Calculated properties

Q: What does PBEsol on HSE06 bands + spin-orbit coupling give for LiHfIrSi (F-43m)?
A: The 300 K electron mobility averaged over x, y and z is 136.5 cm²/(V s) and the hole mobility at room temperature averaged over x, y and z is 56.37 cm²/(V s).

Task: estimate the PBEsol+DMFT result for AlZnAgTi (Pmmm).
Answer: largest lasting magnetic moment of any d shell in the paramagnetic regime 0.344 μB, max. instantaneous d moment 1.753 μB and quasiparticle mass enhancement factor m*/m$_{b}$ 1.254

Task: estimate the HISS result for Ru2CuAl3 (P4/mmm).
Answer: volume 13.1 Å^3/atom

Task: estimate the HISS result for SnZr$_{2}$S$_{2}$Se$_{4}$ (P3m1) (uniaxially strained by -1.2% along [11$\bar{2}$0]).
Answer: calculated VBM–CBM gap 1.10 eV